Calculated properties

Crystal & Space group & Functional & Remark & Result \\
\hline
tetragonal LiBe₂Ge₂ & #129 & SCAN & doubtful & density of states within about 0.2 eV of the Fermi level 0.208 states/eV per atom \\
triclinic HfTi₅N₆ & #2 & MACE-MPA-0 (machine-learned potential) & - & volume 10.0 Å³ per atom \\
orthorhombic In₃Mn₂FeO₉ & #36 & PBE+U & - & volume 12.2 Å³ per atom \\
HfMoN2 & P-3m1 & PBEsol & - & mean Fermi velocity 3.779 10⁵ m/s \\